Simulation summary

We ran DFT-PBEsol on tetragonal Rh4NiZnIn2 in P4/mmm, no. 123 and found that its mean density of states in a window of roughly ±0.4 eV centred on EF is 0.730 states/eV per atom, its spin polarization around the Fermi energy is -35.66 % and its maximum local spin moment is 0.892 μ_B.
We ran DFT-PBEsol on a substitutional Cd impurity at the Zn site (CdZn) (site 1 of 3) in orthorhombic Ca2Au3Zn4Al in C222, no. 21 (site fraction 1/12) and found that its mean density of states in a window of roughly ±0.4 eV centred on EF is 0.420 states/eV per atom.